DFT results

[r²SCAN] Na5F3Cl2 (space group R-3m), at 3 GPa: mean atomic volume = 14.7 Å³ per atom
[rSCAN] Co2MgO3 (space group #44) (remark: not the ground state): max. atomic spin moment m_s = 2.443 μ_B